First-principles data

Crystal	System	Method	Remark	Initial-state In 1s binding-energy shift (relative to its element's mean in the defect-free film) [eV]	Initial-state In 1s binding-energy shift (relative to the same atom without the defect) [eV]
amorphous InGaZnO4	In atom (bonded to 6 O; 2.89 Å from the defect) at interstitial H (charge +1; as a hydroxyl; nearest metals Zn at 2.4 Å, In at 2.7 Å, In at 2.9 Å, Zn at 2.9 Å and In at 2.9 Å)	r²SCAN	not checked against measurements; a learned potential made the glass; includes a lasting rearrangement of the glass; without the cell's charged background, about 0.2 eV higher per unit of positive charge; with the core hole its sign may differ	-0.25	0.03